Calculated properties

1. Si (silicon) (space group No. 227), positive (interstitial-type) Frank partial with an Co interstitial, Burgers vector 1/3⟨111⟩, line along ⟨110⟩, fault plane (111), core structure: 5/7 ring, with every atom fourfold, one defect per 15.4 Å of line: dielectric-dependent r2SCAN hybrid on r2SCAN geometries (remark: the same calculation in r2SCAN missed its lab check) binding energy to the dislocation (positive = attractive) for a mid-gap Fermi level, charge state 0 at the core and +1 in the bulk 0.52 eV